Simulation summary

Q: What does DFT-LDA give for ScAg3C in Pm-3m?
A: The ΔE_f is 0.55 eV atom⁻¹.

Q: What does PET-OMat-S (machine-learned potential) give for TaNbP2 in P3m1?
A: The ΔE_f is -0.10 eV atom⁻¹.

Task: estimate the rev-vdW-DF2 result for Zr2SeTe3 in P3m1.
Answer: ΔE_f -0.89 eV atom⁻¹

Q: What does AM05 give for InBN2 in P3m1?
A: The ΔE_f is -0.04 eV atom⁻¹.